Calculated properties

Within HSE06 on r²SCAN geometries, an O atom (bonded to 2 Ga and 1 Zn; 3.37 Å from the defect) at interstitial H (charge +1; as a hydroxyl; nearest metals Ga at 2.5 Å, Ga at 2.5 Å, In at 2.6 Å, Ga at 2.9 Å and Ga at 3.3 Å) in amorphous In-Ga-Zn oxide (In:Ga:Zn = 1:2:1) (remark: such values missed their lab check; a learned potential made the glass) is found to have a NQCC C_Q for ¹⁷O of -3.98 MHz.
Within harmonic transition-state theory on rev-vdW-DF2, CH₂CHCH(a) → CHCHCH(a) + H(a) on the Si-terminated (111) face of NiSi₂ (remark: this method missed its lab check on barriers) is found to have a log10 of the rate constant of the forward reaction in s⁻¹ at 200 °C of 1.8, a log10 of the rate constant of the forward reaction in s⁻¹ at 300 °C of 3.7, a log10 of the rate constant of the forward reaction in s⁻¹ at 400 °C of 5.1 and a log10 of the reverse rate constant in s⁻¹ at 300 °C, per site at unit coverages of 5.9.
Within ωB97M-V//r²SCAN+rVV10, the etch reaction NiCl2(s) + CO(g) → NiCl2(CO)(g) of bulk NiCl2 (R-3m) (remark: only r2SCAN+rVV10 has a lab check's verdict; another spin state is close in energy) is found to have an overall reaction energy per atom removed of 2.22 eV.
wurtzite Ga₀.₇₅Sc₀.₂₅N with 16.7% Al on the cation sublattice (stress-free, Ga₂₈Sc₁₂Al₈N₄₈ SQS supercell, one configuration) was studied in r²SCAN+rVV10, where its mean net Bader charge of Ga equals 1.65 e, its mean net Bader charge of Al equals 2.49 e, its mean net Bader charge of Sc equals 1.89 e and its mean net Bader charge of N equals -1.85 e.